r²SCAN+rVV10 gives a vacuum-separated HfO2 (-101) slab containing 8 cation layers and constructed from the monoclinic structure (space group P21/c) (double-sided HCl adsorption, 3 per side per 35 Å² cell) (remark: not checked against measurements) an average Bader charge of surface OH bonded to 2 cations of -0.66 e, a mean d(M–OH) for surface OH bonded to 3 cations of 2.23 Å and an average Bader charge of surface OH bonded to 3 cations of -0.70 e.